Within PBEsol, PbSi3C4 (space group P3m1) (remark: without LO-TO splitting) is found to have a highest-frequency Γ mode without LO–TO splitting of 904 cm^-1. GeSiO4 (space group Ima2) (external pressure of 3 GPa) was studied in PBE (remark: doubtful), where its hole effective mass mh* harmonically averaged over directions equals 2.028 m0. Within MACE-MPA-0 (machine-learned potential), YAlB2N4 (space group P3m1) (remark: doubtful: it includes the strain energy of another functional's geometry) is found to have a formation energy per atom of -0.3 eV per atom. Within RPBE, a two-dimensional structure of Ge2TeSe (uniaxially strained by +1% along a shortest lattice vector) (remark: doubtful) is found to have an EA of 3.4 eV. Within SevenNet-l3i5 (machine-learned potential), RuIr (space group P4/mmm) (remark: without LO-TO splitting) is found to have a highest-frequency Γ mode without LO–TO splitting of 166 cm^-1. CuBiTe2 (space group P-4m2) was studied in SevenNet-0 (machine-learned potential), where its lowest zone-center optical phonon frequency (negative if imaginary) equals 30.38 cm^-1. HfZrMo2N4 (space group C2) was studied in PET-OMat-S (machine-learned potential), where its mean atomic volume equals 11 Å³ per atom. ScBN2 (space group P3m1) (keeping the AlBN2 lattice) was studied in PBE (remark: without LO-TO splitting), where its highest-frequency Γ mode without LO–TO splitting equals 1243 cm^-1. Within PBEsol, klockmannite CuSe (external pressure of 10 GPa) is found to have a volumetric strain of -9.670 %. cubic CsPbBr3 (external pressure of 4.5 GPa) was studied in GW (G₀W₀@PBE), where its computed E_gap equals 1.6 eV. Within WC, Nb2Co2CuAg (space group Pmma) (+4.5% shear strain between [100] and [010]) is found to have a net magnetization of 0.2 μB/atom. Within PBEsol, ScMg3 (space group Pm-3m) is found to have a volumetric mass density of 2.178 g cm⁻³, a mean nearest-neighbour (NN) spacing of 3.167 Å, an a-axis length of 4.479 Å and an avg. NN distance at the Mg site (12 neighbors) of 3.167 Å. Within PBEsol, TaSi5C5Sn (space group P3) (uniaxially strained by +1.5% along [11-20]) is found to have a near-Fermi-level density of states (DOS, window half-width ≈ 0.4 eV) of 0.227 states/eV per atom. Within WC, Fe3GaB (space group Pm-3m) is found to have a net magnetization of 0.8 μB/atom. alpha-LiAlO2 (space group R-3m) (+1.5% (0001) biaxial strain, out-of-plane dimension fixed) was studied in PBEsol, where its hole effective mass mh* harmonically averaged over directions equals 1.764 m0, its E(ε) − E(0) equals 5.040 meV/atom and its average in-plane stress (σxx + σyy)/2 (tensile > 0) equals 7.054 GPa. Hf2ZrSnS8 (space group I-42m) was studied in AM05 (remark: doubtful: it includes the strain energy of another functional's geometry), where its formation energy per atom equals -1.1 eV per atom. cubic HfO2 was studied in PBE, where its B0 equals 253 GPa. Experiment gives HfO2 (PbCl2 type, Pnma) a bulk modulus of 340 GPa. Within WC, YScInN3 (space group C2/m) (external pressure of 12 GPa) is found to have a computed lowest direct band-gap energy E_dir of 1.447 eV. W3NbGeSi7 (space group Cm) was studied in r2SCAN, where its avg. NN distance at the Nb site (10 neighbors) equals 2.677 Å. TaNbO5 (space group Pmn2_1) ((001) biaxial strain, ε = +3%) was studied in SevenNet-0 (machine-learned potential), where its E(ε) − E(0) equals 16.49 meV/atom and its average in-plane stress (σxx + σyy)/2 (tensile > 0) equals 5.674 GPa. Within r2SCAN, TiSnS2Se2 (space group P3m1) is found to have a computed lowest direct band-gap energy E_dir of 0.497 eV. WSeTe (space group P6_3mc) was studied in LDA, where its mean atomic volume equals 22 Å³ per atom. HgZnSe2 (space group P3m1) (+2.4% uniaxial strain along [1-100]) was studied in PET-OMat-S (machine-learned potential), where its mean atomic volume equals 27 Å³ per atom. SnSi (space group F-43m) ((111) biaxial strain, ε = -3%) was studied in PBEsol, where its a-axis length equals 5.908 Å, its volumetric mass density equals 4.735 g cm⁻³, its mean nearest-neighbour (NN) spacing equals 2.549 Å, its shortest center-to-vertex distance in the Sn coordination polyhedron equals 2.549 Å, its largest Sn–ligand distance in the first coordination shell equals 2.587 Å and its εzz (z normal to the (111) plane) equals 1.525 %.